DFT results

compound	space group	case	method	result
Zr3TiN	R-3m	-	LDA	density of states within about 0.4 eV of the Fermi level 0.947 states/eV per atom
TiNb2WAl12	Cmm2	neutral Al vacancy (next to 8 Al, 3 Nb and 1 W), 48-atom cell	PBEsol	density of states within about 0.4 eV of the Fermi level 0.285 states/eV per atom
Cu4Al3 intermetallic	R-3	-	mBEEF	density of states within about 0.4 eV of the Fermi level 0.189 states/eV per atom
Fe2B2O5	P-1	-	PBEsol	density of states within about 0.4 eV of the Fermi level 0.205 states/eV per atom; spin polarisation near the Fermi level -99.85 %; largest spin moment on one atom 3.467 μB
YCu4Ga intermetallic	Cmmm	-	LDA	density of states within about 0.4 eV of the Fermi level 0.477 states/eV per atom
Rh2AsBi	P21/c	neutral Bi vacancy (VBi), 32-atom host supercell	r2SCAN	density of states within about 0.4 eV of the Fermi level 0.521 states/eV per atom
La3YNi8 intermetallic	Cm	-	PBEsol	density of states within about 0.4 eV of the Fermi level 0.637 states/eV per atom
HfNbNiGe2 (hafnium niobium nickel germanide)	C2/m	-	PBEsol	density of states within about 0.4 eV of the Fermi level 0.501 states/eV per atom
Ru3CuAl4 intermetallic	P4/mmm	-	LDA	density of states within about 0.4 eV of the Fermi level 0.412 states/eV per atom
K2Ni4TeSe3	Amm2	-	PBEsol	density of states within about 0.4 eV of the Fermi level 1.024 states/eV per atom; highest zone-centre vibration of the computed cell 237.8 cm⁻¹; energy of mixing from KNi2Te2 and KNi2Se2 in the I4/mmm structure 4.265 meV/atom
TiRh3In2 intermetallic	Cmmm	-	r2SCAN+rVV10	density of states within about 0.4 eV of the Fermi level 0.462 states/eV per atom
La6Rh2CoPt intermetallic	R3	-	r2SCAN+SOC	density of states within about 0.4 eV of the Fermi level 0.699 states/eV per atom
Au4In3Sb (gold indium antimonide)	Cm	-	PBEsol	density of states within about 0.4 eV of the Fermi level 0.342 states/eV per atom
Ru2Ni2Cu3	R3m	Ag substituting for Ru (next to 6 Cu and 6 Ru), 12.5% Ag	r2SCAN+SOC	density of states within about 0.4 eV of the Fermi level 0.907 states/eV per atom
La3CuN3	P4/mmm	neutral N vacancy (next to 1 Cu), 28-atom cell	HSE06	density of states within about 0.4 eV of the Fermi level 0.236 states/eV per atom
TiTaNbCo9 intermetallic	Amm2	-	r2SCAN	density of states within about 0.4 eV of the Fermi level 0.903 states/eV per atom
Nb3WV2C6 (niobium tungsten vanadium carbide)	Pm	Ta at the Nb position (Ta_Nb) (site 3 of 3), sublattice concentration 1/6	PBEsol	density of states within about 0.4 eV of the Fermi level 0.438 states/eV per atom
LaTiGe3	P63/mmc	neutral B interstitial, 30-atom cell	r2SCAN	density of states within about 0.4 eV of the Fermi level 0.377 states/eV per atom
Ti	P6/mmm	-	HSE03	density of states within about 0.4 eV of the Fermi level 0.755 states/eV per atom
Ta2NbW3Mo6 intermetallic	Immm	-	r2SCAN	density of states within about 0.4 eV of the Fermi level 0.457 states/eV per atom
HfZrCN	I-4m2	neutral Hf-on-Zr antisite defect (HfZr) (next to 4 C and 2 N), 32-atom host supercell	PBEsol	density of states within about 0.4 eV of the Fermi level 0.238 states/eV per atom
Ge14Sb2Se19	R3	far configuration	BEEF-vdW	density of states within about 0.4 eV of the Fermi level 0.395 states/eV per atom
ScCu9In2	C2/m	-	HSE06	density of states within about 0.4 eV of the Fermi level 0.393 states/eV per atom
Y2RhSi3	P63/mmc	Lu substituting for Y (next to 12 Si), 1 in 8	LDA	density of states within about 0.4 eV of the Fermi level 0.325 states/eV per atom
Hf3Cu4Si4 (hafnium copper silicide)	C2/m	-	SG4	density of states within about 0.4 eV of the Fermi level 0.393 states/eV per atom
Pt5Se4	P21/c	-	r2SCAN	density of states within about 0.4 eV of the Fermi level 0.307 states/eV per atom
Ti5Ga2N3 (titanium gallium nitride)	R-3m	neutral Ti vacancy (VTi) (site 2 of 3), 40-atom host supercell	r2SCAN+SOC	density of states within about 0.4 eV of the Fermi level 0.430 states/eV per atom
V4HfTiO10 (vanadium hafnium titanium oxide)	Amm2	-	PBEsol	density of states within about 0.4 eV of the Fermi level 0.621 states/eV per atom; spin polarisation near the Fermi level 95.54 %; largest spin moment on one atom 1.498 μB
SrPbSi (strontium lead silicide)	Pnma	-	r2SCAN	density of states within about 0.4 eV of the Fermi level 0.490 states/eV per atom
TaV5C6	C2/m	-	PBEsol	density of states within about 0.4 eV of the Fermi level 0.532 states/eV per atom; shear modulus (Hill average) 220.8 GPa; Young's modulus (Hill average) 540.2 GPa; Poisson's ratio (Hill average) 0.223; longitudinal speed of sound in a polycrystal 8.983 km/s; transverse speed of sound in a polycrystal 5.362 km/s
C15 TiCo2	Fd-3m	Nb at the Co position (NbCo), sublattice concentration 1/16	N12	density of states within about 0.4 eV of the Fermi level 1.425 states/eV per atom
SnGe3	Cm	-	r2SCAN	density of states within about 0.4 eV of the Fermi level 0.058 states/eV per atom